Calculated properties

Within rev-vdW-DF2, the (10-10) surface of Y3PSe2 [P-3m1] (13.8 Å film) is found to have an electronic density of states near the Fermi level (within about 0.2 eV) of 0.441 states/eV per atom.
Within SOGGA, the (100) surface of ZrPd3 [I4/mmm] (7.9 Å film) is found to have an electronic density of states near the Fermi level (within about 0.2 eV) of 0.471 states/eV per atom.
Within N12, monoclinic Pt7Sn3 [C2/m] is found to have an electronic density of states near the Fermi level (within about 0.2 eV) of 0.269 states/eV per atom.
The (110) surface of ZrMnRh2 [Fm-3m] (8.9 Å film) was studied in DFT-r2SCAN, where its electronic density of states near the Fermi level (within about 0.2 eV) equals 0.444 states/eV per atom, its spin polarisation in the vicinity of the Fermi level equals -15.78 % and its largest local magnetic moment (spin contribution) equals 4.145 Bohr magnetons.
Within HSE12, a (0001)-oriented rhombohedral NbNi3 surface [R-3m] (thickness t = 19.2 Å) is found to have an electronic density of states near the Fermi level (within about 0.2 eV) of 0.235 states/eV per atom.
Within DFT-HSE06, a (0 1 0)-oriented orthorhombic HfAu5 surface [Cmmm] (thickness t = 6.0 Å) is found to have an electronic density of states near the Fermi level (within about 0.2 eV) of 0.657 states/eV per atom.
Within LDA (VWN), the (0001) surface of MoPd2 [R-3m] (6.7 Å film) is found to have an electronic density of states near the Fermi level (within about 0.2 eV) of 1.102 states/eV per atom.
a (0 1 0)-oriented monoclinic CoNiTe4 surface [C2/m] (thickness t = 3.8 Å) was studied in DFT-PBEsol, where its electronic density of states near the Fermi level (within about 0.2 eV) equals 0.803 states/eV per atom.
Within DFT-HSE06, the (110) surface of TaRh4Al5 [P4/mmm] (4.2 Å film) (remark: doubtful) is found to have an electronic density of states near the Fermi level (within about 0.2 eV) of 0.435 states/eV per atom.
Within HISS, a film with its surfaces parallel to the (001) planes of Sr3AgIn (~11 Å thick ({110} of the parent tetragonal lattice)) (remark: doubtful) is found to have an electronic density of states near the Fermi level (within about 0.2 eV) of 0.716 states/eV per atom.
Within vdW-DF-cx, a 2D sheet of rhombohedral LuHCl [R-3m] (2L) is found to have an electronic density of states near the Fermi level (within about 0.2 eV) of 0.150 states/eV per atom.
A film with its surfaces parallel to the (001) planes of Ni8Ga2Sb (~11 Å thick, indexed on the ordered crystal's axes, outermost Ni replaced by Pt) was studied in DFT-HSE06, where its electronic density of states near the Fermi level (within about 0.2 eV) equals 0.451 states/eV per atom.
Within DFT-HSE06, a film with its surfaces parallel to the (10-10) planes of ScZr2Zn6 (~13 Å thick ({11-20} of the parent hexagonal lattice), outermost Zn replaced by Mg) is found to have an electronic density of states near the Fermi level (within about 0.2 eV) of 0.527 states/eV per atom.
monoclinic Sc2CuGe2 [C2/m] was studied in DFT-r2SCAN, where its electronic density of states near the Fermi level (within about 0.2 eV) equals 0.579 states/eV per atom.
a (1 0 1)-oriented tetragonal RhNi2Al3 surface [P4/mmm] (thickness t = 13.8 Å) was studied in DFT-r2SCAN, where its electronic density of states near the Fermi level (within about 0.2 eV) equals 0.425 states/eV per atom.
The (100) surface of CaPdAuGa2 [P4/nmm] (6.3 Å film) was studied in r²SCAN+rVV10 (remark: doubtful), where its electronic density of states near the Fermi level (within about 0.2 eV) equals 0.447 states/eV per atom.
Within DFT (LDA), a (1 0 0)-oriented monoclinic Ti2Te3 surface [C2/m] (thickness t = 18.0 Å) is found to have an electronic density of states near the Fermi level (within about 0.2 eV) of 0.887 states/eV per atom.
a (0 0 1)-oriented monoclinic WInO4 surface [P21/c] (thickness t = 8.0 Å) was studied in DFT-PBEsol, where its electronic density of states near the Fermi level (within about 0.2 eV) equals 0.228 states/eV per atom.
a (10-11)-oriented rhombohedral Fe7Pt6 surface [R-3m] (thickness t = 4.1 Å) was studied in DFT-r2SCAN, where its electronic density of states near the Fermi level (within about 0.2 eV) equals 0.892 states/eV per atom, its spin polarisation in the vicinity of the Fermi level equals -61.47 % and its largest local magnetic moment (spin contribution) equals 3.311 Bohr magnetons.
Within DFT-r2SCAN, the (010) surface of Ta2Nb3Ru [Cmmm] (20.4 Å film) is found to have an electronic density of states near the Fermi level (within about 0.2 eV) of 0.766 states/eV per atom.
Within r²SCAN+SOC, a (1 1 0)-oriented tetragonal ScZr3Cu4 surface [P4/mmm] (thickness t = 9.1 Å) is found to have an electronic density of states near the Fermi level (within about 0.2 eV) of 0.979 states/eV per atom.
Within r²SCAN+SOC, a (10-10)-oriented hexagonal Sc3Pt2Ga3 surface [P-62m] (thickness t = 12.2 Å) is found to have an electronic density of states near the Fermi level (within about 0.2 eV) of 0.517 states/eV per atom.
a (11-20)-oriented rhombohedral RbSmSe2 surface [R-3m] (thickness t = 4.3 Å) was studied in DFT-PBEsol, where its electronic density of states near the Fermi level (within about 0.2 eV) equals 1.984 states/eV per atom, its spin polarisation in the vicinity of the Fermi level equals 99.99 % and its largest local magnetic moment (spin contribution) equals 5.285 Bohr magnetons.
cubic Au2Al [Fm-3m] was studied in optPBE-vdW, where its electronic density of states near the Fermi level (within about 0.2 eV) equals 0.335 states/eV per atom and its mean Fermi velocity ⟨v_F⟩ equals 12.99 10⁵ m/s.
Within DFT-PBEsol, cubic RhAuCuZn [F-43m] is found to have an electronic density of states near the Fermi level (within about 0.2 eV) of 0.215 states/eV per atom, a mean Fermi velocity ⟨v_F⟩ of 8.133 10⁵ m/s, a Hill shear modulus of 56.08 GPa, an E_Hill of 153.1 GPa, a c11 of 216.8 GPa and a c12 of 173.9 GPa.
Within HISS, tetragonal NpOs2Si2 [I4/mmm] is found to have an electronic density of states near the Fermi level (within about 0.2 eV) of 0.369 states/eV per atom, a spin polarisation in the vicinity of the Fermi level of 2.71 % and a largest local magnetic moment (spin contribution) of 3.706 Bohr magnetons.
Within r²SCAN+rVV10, a (1 0 0)-oriented tetragonal SrFeRhAs2 surface [I-4m2] (thickness t = 6.0 Å) is found to have an electronic density of states near the Fermi level (within about 0.2 eV) of 0.393 states/eV per atom, a spin polarisation in the vicinity of the Fermi level of -2.55 % and a largest local magnetic moment (spin contribution) of 2.672 Bohr magnetons.
Within DFT-r2SCAN, a (100) film of CaPdNiP2 (about 8 Å thick, with La for the outermost Ca) is found to have an electronic density of states near the Fermi level (within about 0.2 eV) of 0.358 states/eV per atom.
A film with its surfaces parallel to the (110) planes of Fe4IrAl5 (with a thickness of about 8 Å) was studied in DFT-PBEsol, where its electronic density of states near the Fermi level (within about 0.2 eV) equals 0.840 states/eV per atom, its spin polarisation in the vicinity of the Fermi level equals -53.56 % and its largest local magnetic moment (spin contribution) equals 1.998 Bohr magnetons.
a (0 1 0)-oriented monoclinic CrPd2Au6 surface [C2/m] (thickness t = 7.9 Å) was studied in DFT-r2SCAN (remark: not the ground state), where its electronic density of states near the Fermi level (within about 0.2 eV) equals 0.392 states/eV per atom, its spin polarisation in the vicinity of the Fermi level equals 30.21 % and its largest local magnetic moment (spin contribution) equals 4.098 Bohr magnetons.
The (100) surface of Mg6AgAl [I4/mmm] (8.9 Å film) was studied in DFT-PBEsol (remark: doubtful), where its electronic density of states near the Fermi level (within about 0.2 eV) equals 0.366 states/eV per atom.
a (11-20)-oriented rhombohedral BaPdAgZn surface [R3m] (thickness t = 4.5 Å) was studied in DFT-r2SCAN, where its electronic density of states near the Fermi level (within about 0.2 eV) equals 0.451 states/eV per atom.